DFT results

When rubidium lithium antimonide (RbLi2Sb) [Pmmn, #59] is calculated with r²SCAN, the energy of formation is -0.69 eV/atom.